Simulation summary

Zr-CHA (silica framework with 2 Ge)
functional: PBE-D3
energy released on binding CH₃CN: 105 kJ/mol
mass density: 1.80 g/cm3
restricting pore diameter: 3.6 Å